Simulation summary

According to transition-state theory on rev-vdW-DF2//r²SCAN+rVV10, the reaction O-H* + MoO2Cl2 → O-MoO2Cl* + HCl at a full inhibitor layer of pyridine (bound by pyridine → pyridine*; 2.1 per nm²), less one molecule per cell, on a-SiO₂ slab with 4.1 surface OH per nm² (in-plane cell area 1.45 nm², pressure of the gas 10 Pa) (remark: not checked against measurements; one patch of a glass that a learned potential made; the slab has a lower form; with estimated vibrations) has a log10 of the site-normalized net reaction rate in s⁻¹ at 250 °C, with competing channels neglected of -0.8, a log10 of the site-normalized net reaction rate in s⁻¹ at 400 °C, with competing channels neglected of -0.7 and a log10 of the site-normalized net reaction rate in s⁻¹ at 550 °C, with competing channels neglected of -0.6.